First-principles data

At the r2SCAN level, intermetallic Pu2Ni2Sn [P4/mbm] shows an average Bader volume of Pu of 20.8 Å3, an average Bader volume of Ni of 16.3 Å3 and an average Bader volume of Sn of 24.9 Å3.